DFT results

r²SCAN+rVV10 run on clean Ta(110) surface, W atom (in C5O5W; bonded to 5 C, and to 2 Ta of the surface) of reacted W(CO)6 (split into C5O5W (on Ta) and CO (on Ta)), coverage 0.81 per nm² (remark: other products may be lower) finished: minimum bond distance r_min(W–C) = 2.00 angstrom, max. W-C bond distance = 2.26 angstrom, minimum adsorbate–substrate bond length d(W–Ta) = 2.72 angstrom, longest W–Ta(surf) bond length = 2.82 angstrom, vertical distance above the highest heavy atom of the adsorbate-free surface = 2.2 angstrom